Calculations on the initial uptake of HfI4 after the inhibitor acetylacetone (enol) (100 Pa; a layer with a one-molecule gap in each cell wherever it stays) on bare Cu(111) versus amorphous SiO2 with 4.1 OH per nm² (precursor at 10 Pa) with transition-state theory on optB88-vdW//r2SCAN+rVV10 (no better than guessing on published processes) (remark: r2SCAN+rVV10 missed its lab check on sticking probabilities; first steps on ideal surfaces, not a film's selectivity; one patch of a glass that a learned potential made; the reference surface relaxed to a lower form; the slab has a lower form; this approach missed its lab check on selectivity; uptake on Cu(111) may be too high) yield a log10 of the uptake rate on Cu(111) over that on SiO2 (150 °C) of 0.0, a log10 of the uptake rate on Cu(111) over that on SiO2 (250 °C) of 0.0 and a log10 of the uptake rate on Cu(111) over that on SiO2 (350 °C) of -0.8.